[LAK] zirconium silver silicide (ZrAgSi2) [P4/nmm]: density of states within about 0.2 eV of the Fermi level = 0.404 states/eV per atom
[SOGGA] Mn2FePtNi2 [P3m1]: density of states within about 0.2 eV of the Fermi level = 1.199 states/eV per atom, spin polarisation near the Fermi level = -7.93 %, largest spin moment on one atom = 3.257 μB